Calculated properties

Tersoff (force field) predicts that ordered Si0.5Ge0.5 (space group P3m1) (under biaxial strain of +4.5% in the (0001) plane, other dimensions fixed) has a lowest optical phonon at the zone centre (negative if imaginary) of 67.32 cm⁻¹.
DFT-PBEsol gives TiNbGe (space group P4/nmm) a computed band gap of 0.00 eV.
BEEF-vdW predicts that V2Ni4Al3Ga3 (space group I4/mmm) has a volume of 13.0 Å³/atom.
optB86b-vdW predicts that Mo3TiC4 (space group Cmmm) (on the lattice of Nb3TiC4) has a density of states within about 0.2 eV of the Fermi level of 0.580 states/eV per atom.
DFT-HSE06 gives TaMoSe2Te2 (space group P3m1) (under biaxial strain of -0.8% in the (0001) plane) a computed band gap of 0.00 eV.
rVV10 gives VTe2 (vanadium(IV) telluride) (space group P-6m2) a magnetic moment of 0.32 μB/atom.
MACE-MPA-0 (machine-learned potential) gives AgGaSi5 (space group P4/mmm) a lowest optical phonon at the zone centre (negative if imaginary) of -181.7 cm⁻¹.
DFT-r2SCAN predicts that RuNi2Cu (space group P-6m2) (-0.75% uniaxial strain along [1-100]) has a resistivity at 300 K of 9.7 μΩ cm.
DFT-HSE06 predicts that CrGe2 (space group I4/mmm) (at the lattice parameters of CrSi2) has a computed band gap of 0.00 eV.
DFT-HSE06 predicts that V3W (space group Cmcm) (remark: doubtful: this method may have relaxed the cell to another structure than the given one) has a density of states within about 0.2 eV of the Fermi level of 0.821 states/eV per atom.
MACE-MPA-0 (machine-learned potential) predicts that NbSi4C5 (space group P3m1) (remark: without LO-TO splitting) has a highest zone-center phonon of 833 cm-1.
PET-OMat-S (machine-learned potential) gives Cu2ZnPbSe4 (space group I-4) (at 4 GPa) (remark: without LO-TO splitting) a highest zone-center phonon of 226 cm-1.